At the HSE level, the (100) surface of monoclinic Zr₂NiCu (space group P2₁/m, monoclinic) (9.9 Å thick film) (remark: doubtful: it includes the strain energy of another functional's geometry) shows a surface energy σ of 2.06 J/m². According to r²SCAN, the (100) surface of orthorhombic In₃P₂As (space group Pmn2₁, orthorhombic) (10.5 Å thick film) has an electron affinity (EA) of 4.01 eV.